{"compound": "Pa₃RuSn₃Tc₂", "space_group": "P-62m, hexagonal", "method": "r²SCAN", "Fermi velocity vF [10⁵ m/s]": 1.98}
{"compound": "Ni₂₀P₆Ti₃", "space_group": "Fm-3m, cubic", "method": "r²SCAN", "Fermi velocity vF [10⁵ m/s]": 1.19}
{"compound": "C14 NdOs₂", "method": "r²SCAN", "Fermi velocity vF [10⁵ m/s]": 3.26}
{"compound": "Ru₆ThY₂", "space_group": "R-3m, rhombohedral", "method": "r²SCAN", "Fermi velocity vF [10⁵ m/s]": 2.35}
{"compound": "Heusler Ni2ZrGa", "space_group": "Fm-3m", "method": "r²SCAN", "Fermi velocity vF [10⁵ m/s]": 3.48}
{"compound": "Os₂Pa", "space_group": "Cmc2₁, orthorhombic", "method": "r²SCAN", "Fermi velocity vF [10⁵ m/s]": 2.80}
{"compound": "Pr5OsTl2", "space_group": "Pbam", "method": "r²SCAN", "Fermi velocity vF [10⁵ m/s]": 2.83}
{"compound": "Ru₄Sc₃Th", "space_group": "R-3m, rhombohedral", "method": "r²SCAN", "Fermi velocity vF [10⁵ m/s]": 5.03}
{"compound": "C15 Os₂Th", "method": "r²SCAN", "Fermi velocity vF [10⁵ m/s]": 2.47}
{"compound": "Ti6Ni16Si7", "space_group": "Fm-3m", "method": "r²SCAN", "Fermi velocity vF [10⁵ m/s]": 1.67}
{"compound": "InNb₆Ni", "space_group": "Pm-3, cubic", "method": "r²SCAN", "Fermi velocity vF [10⁵ m/s]": 2.90}
{"compound": "BiPd₂Y₅", "space_group": "I4/mcm, tetragonal", "method": "r²SCAN", "Fermi velocity vF [10⁵ m/s]": 2.23}